Simulation summary

[r2SCAN] La12Ni6Au (Im-3): mass per unit volume = 7.15 g/cc, signed distance to the hull of all other phases (positive above) = 4 meV per atom, cohesive energy (E_coh) = 4.42 eV atom⁻¹, D(E_F) = 0.82 per eV per atom
[r2SCAN] monoclinic Cu2ZrO4 (P2): mass per unit volume = 6.14 g/cc, signed distance to the hull of all other phases (positive above) = 40 meV per atom, cohesive energy (E_coh) = 5.55 eV atom⁻¹
[r2SCAN] triclinic Ti10NbW2MoN14 (P1): mass per unit volume = 7.50 g/cc, signed distance to the hull of all other phases (positive above) = 94 meV per atom, cohesive energy (E_coh) = 6.56 eV atom⁻¹, D(E_F) = 0.37 per eV per atom
[r2SCAN] orthorhombic AlGe (Cmcm): mass per unit volume = 3.98 g/cc, cohesive energy (E_coh) = 3.64 eV atom⁻¹, D(E_F) = 0.31 per eV per atom
[r2SCAN+rVV10] orthorhombic Rb7Li5Cd3Mn2Fe2Se14 (F222): mass per unit volume = 4.44 g/cc, signed distance to the hull of all other phases (positive above) = 23 meV per atom, cohesive energy (E_coh) = 3.35 eV atom⁻¹
[r2SCAN] Au2RuMoO6 (P3): mass per unit volume = 8.54 g/cc, signed distance to the hull of all other phases (positive above) = 57 meV per atom, cohesive energy (E_coh) = 4.73 eV atom⁻¹, D(E_F) = 0.21 per eV per atom
[r2SCAN] tetragonal SrRu2O4 (P4/mmm): mass per unit volume = 6.15 g/cc, signed distance to the hull of all other phases (positive above) = 216 meV per atom, cohesive energy (E_coh) = 5.18 eV atom⁻¹, D(E_F) = 0.16 per eV per atom
[r2SCAN+rVV10] Ca2Bi2(PO4)3Cl (P1): mass per unit volume = 4.78 g/cc, cohesive energy (E_coh) = 5.29 eV atom⁻¹
[r2SCAN] monoclinic BaAgZnO3 (C2/m): mass per unit volume = 6.61 g/cc, signed distance to the hull of all other phases (positive above) = 144 meV per atom, cohesive energy (E_coh) = 3.97 eV atom⁻¹, D(E_F) = 0.05 per eV per atom
[r2SCAN] Ca2Mg3CdNiS7 (Pc): mass per unit volume = 2.85 g/cc, signed distance to the hull of all other phases (positive above) = 136 meV per atom, cohesive energy (E_coh) = 4.02 eV atom⁻¹
[r2SCAN] orthorhombic Fe2Ga3Al5 (Fmm2): mass per unit volume = 4.92 g/cc, signed distance to the hull of all other phases (positive above) = 107 meV per atom, cohesive energy (E_coh) = 3.64 eV atom⁻¹, D(E_F) = 0.25 per eV per atom
[r2SCAN] monoclinic Mg3IrO5 (C2/m): mass per unit volume = 6.11 g/cc, signed distance to the hull of all other phases (positive above) = 107 meV per atom, cohesive energy (E_coh) = 5.13 eV atom⁻¹
[r2SCAN+rVV10] monoclinic Fe3Sb2 (P21/m): mass per unit volume = 8.06 g/cc, signed distance to the hull of all other phases (positive above) = 57 meV per atom, cohesive energy (E_coh) = 4.02 eV atom⁻¹, D(E_F) = 0.53 per eV per atom
[r2SCAN] orthorhombic Ni4Pd6H (Cmmm): mass per unit volume = 10.68 g/cc, cohesive energy (E_coh) = 4.12 eV atom⁻¹, D(E_F) = 1.069 per eV per atom
[r2SCAN] tetragonal FeGa2Sn (P-421m): mass per unit volume = 7.33 g/cc, signed distance to the hull of all other phases (positive above) = 114 meV per atom, cohesive energy (E_coh) = 3.37 eV atom⁻¹, D(E_F) = 0.25 per eV per atom
[r2SCAN] tetragonal VGa (P4/mmm), non-spin-polarized: mass per unit volume = 7.30 g/cc, cohesive energy (E_coh) = 4.01 eV atom⁻¹, D(E_F) = 0.685 per eV per atom
[r2SCAN+U] Mn4B6O12Te (I-43m): mass per unit volume = 4.04 g/cc, signed distance to the hull of all other phases (positive above) = 24 meV per atom
[r2SCAN+U] TiTaO3 (P1): mass per unit volume = 7.97 g/cc, signed distance to the hull of all other phases (positive above) = 75 meV per atom
[r2SCAN+rVV10] Bi3GaSe6 (C2): mass per unit volume = 6.79 g/cc, cohesive energy (E_coh) = 3.14 eV atom⁻¹
[r2SCAN] orthorhombic FeB3 (Pmn21): mass per unit volume = 4.96 g/cc, cohesive energy (E_coh) = 5.89 eV atom⁻¹, D(E_F) = 0.164 per eV per atom
[r2SCAN] BaSrHfFePN2H (P4/nmm): mass per unit volume = 6.20 g/cc, signed distance to the hull of all other phases (positive above) = 178 meV per atom, cohesive energy (E_coh) = 4.78 eV atom⁻¹, D(E_F) = 0.07 per eV per atom
[r2SCAN+rVV10] monoclinic AuTiSe4 (C2/m), non-spin-polarized: mass per unit volume = 7.03 g/cc, cohesive energy (E_coh) = 3.87 eV atom⁻¹
[r2SCAN+U+rVV10] monoclinic Zn2MnSnO6 (C2): mass per unit volume = 5.94 g/cc, signed distance to the hull of all other phases (positive above) = 60 meV per atom
[PBEsol] orthorhombic ThCr2GeC (Cmcm): mass per unit volume = 9.30 g/cc, signed distance to the hull of all other phases (positive above) = 93 meV per atom, D(E_F) = 0.50 per eV per atom
[r2SCAN+rVV10] monoclinic PdZrF8 (Cm): mass per unit volume = 4.79 g/cc, signed distance to the hull of all other phases (positive above) = 40 meV per atom, cohesive energy (E_coh) = 4.45 eV atom⁻¹, D(E_F) = 0.12 per eV per atom
[r2SCAN+rVV10] orthorhombic Ta2NiO4Se2 (Amm2): mass per unit volume = 7.67 g/cc, cohesive energy (E_coh) = 6.32 eV atom⁻¹
[r2SCAN] orthorhombic ScPS4 (Cmc21): mass per unit volume = 2.30 g/cc, signed distance to the hull of all other phases (positive above) = 12 meV per atom, cohesive energy (E_coh) = 4.26 eV atom⁻¹
[r2SCAN] AgCuAl2S4 (I-4): mass per unit volume = 3.72 g/cc, cohesive energy (E_coh) = 4.15 eV atom⁻¹
[r2SCAN] tetragonal V4MnFe2 (P4/mmm): mass per unit volume = 6.86 g/cc, signed distance to the hull of all other phases (positive above) = 28 meV per atom, cohesive energy (E_coh) = 4.57 eV atom⁻¹, D(E_F) = 0.64 per eV per atom
[r2SCAN] SrTiInSi2 (Pnma): mass per unit volume = 4.47 g/cc, signed distance to the hull of all other phases (positive above) = 287 meV per atom, cohesive energy (E_coh) = 3.99 eV atom⁻¹, D(E_F) = 0.40 per eV per atom
[r2SCAN+rVV10] orthorhombic LaSi3As5 (Cmcm): mass per unit volume = 4.73 g/cc, signed distance to the hull of all other phases (positive above) = 143 meV per atom, cohesive energy (E_coh) = 4.13 eV atom⁻¹, D(E_F) = 0.03 per eV per atom
[r2SCAN] Gd5Si3B (P63/mcm): mass per unit volume = 7.03 g/cc, signed distance to the hull of all other phases (positive above) = 200 meV per atom, cohesive energy (E_coh) = 5.02 eV atom⁻¹, D(E_F) = 0.48 per eV per atom